Computed values

r2SCAN meta-GGA gives the (131) surface of HfTa3Si2 (space group Fmm2) a surface energy per unit area of 2.56 J m-2.
r2SCAN+rVV10 gives K2SnTe5 (space group I4/mcm) a bulk modulus B of 21 GPa.
HSE06+D3 predicts that orthorhombic Ag2GeTeS2 (space group Cmc2_1, No. 36) has a theoretical band-gap energy of 1.54 eV.
r2SCAN meta-GGA gives monoclinic Ag2RuSc8 (010) (space group C2/m, No. 12) a vacuum work function of 3.54 eV.
HSE06 hybrid DFT predicts that perovskite GaTbO3 has a largest eigenvalue of the κ_l tensor at room temperature (HSE06 + BTE) of 7.01 W/m-K.
r2SCAN+rVV10, from the Fermi surface gives tetragonal Zn2PdMg (space group I4/mmm, No. 139) an average plasma frequency of 6.90 eV.
phonons at Γ and the response to a field (r2SCAN) gives rhombohedral LiVO3 (lithium metavanadate) (space group R-3, No. 148) a total (electronic + ionic) dielectric constant passed to AMSET of 23.4 and an effective polar phonon energy of 75 meV.
r2SCAN meta-GGA predicts that rhombohedral Mg3Si9B36C (space group R3m, No. 160) has a mean atomic volume of 9.8 A^3/atom.